Calculated properties

r²SCAN run on ZnCaP (C2/m), calculated at 300 K finished: cubic-to-harmonic force ratio in percent at classical thermal displacements = 19, Γ_4ph as a percentage of Γ_total for heat-carrying phonons = 5, percentage of lattice thermal conductivity from wave-like tunnelling = 3
r²SCAN run on Ga3AlO6 (R-3), at 600 K finished: cubic-to-harmonic force ratio in percent at classical thermal displacements = 17, Γ_4ph as a percentage of Γ_total for heat-carrying phonons = 8, percentage of lattice thermal conductivity from wave-like tunnelling = 17
r²SCAN run on La4O4S3 (Amm2), calculated at 300 K finished: cubic-to-harmonic force ratio in percent at classical thermal displacements = 16, Γ_4ph as a percentage of Γ_total for heat-carrying phonons = 5, percentage of lattice thermal conductivity from wave-like tunnelling = 3
r2SCAN+U run on CrSO4F (P-1), calculated at 300 K finished: cubic-to-harmonic force ratio in percent at classical thermal displacements = 13, Γ_4ph as a percentage of Γ_total for heat-carrying phonons = 26, percentage of lattice thermal conductivity from wave-like tunnelling = 6